Simulation summary

MS1 predicts that a two-dimensional (2D) nanosheet of GeBiSbTe4 (No. 6) (1 layer) has a calculated minimum direct band gap of 0.585 eV. As measured, bulk GeBiSbTe4 (trigonal, R-3m) has a band gap of 0.2 eV.

r²SCAN+SOC predicts that Si substituting for Al (site 2 of 3) in Sr2AuAg3Al4 (C222) (1 in 12) has a mean density of states in a window of roughly ±0.4 eV centred on EF of 0.425 states/eV per atom.